Simulation summary

formula	space group	case	theory	remark	E_form [eV per atom]
Ge3SSeTe	Imm2, No. 44	-	HSE06 hybrid DFT	-	-0.09
MgRu2CoC	P4/mmm, No. 123	-	RPA@PBEsol	doubtful: it includes the strain energy of another functional's geometry	0.07
In3GaSe2S2	Pm, No. 6	-	PBEsol+D3(BJ)	doubtful: it includes the strain energy of another functional's geometry	-0.60
ordered Ba0.5Sr0.5Sb2	Pm, No. 6	1 + 1 superlattice	DFT-LDA	doubtful: it includes the strain energy of another functional's geometry	-0.77
Zr2CuAsP	P3m1	2 + 2 superlattice	r2SCAN meta-GGA	-	-1.04
Ag5Sn	Cmmm, No. 65	-	DFT-LDA	-	-0.01
Sc4AuAg2Cd	R-3m, No. 166	-	optB88-vdW	doubtful: it includes the strain energy of another functional's geometry	-0.45
Li3AgH4Se4	P2, No. 3	-	HSE06 hybrid DFT	-	-0.57
Hf2CoIrNi2Si6	R3m, No. 160	2 + 2 superlattice	r2SCAN meta-GGA	-	-0.56
Hf6CN	P312, No. 149	-	DFT-LDA	doubtful: it includes the strain energy of another functional's geometry	-0.79
ordered Zr0.5Ti0.5Al3	I4mm, No. 107	1 + 1 superlattice	r²SCAN+rVV10	-	-0.48
La2VWN4	P4/mmm, No. 123	1 + 1 superlattice	r2SCAN meta-GGA	-	-1.27